* MoO₂ (molybdenum(IV) oxide), film with its surfaces parallel to the (111) planes, slab thickness of about 8 Å: HSE06 computed bandgap 2.40 eV